crystal & symmetry & functional & enthalpy of formation [eV/atom] \\
\hline
MgGe3S2Se2 & R-3m, no. 166 & MACE-MPA-0 (machine-learned potential) & -0.5 \\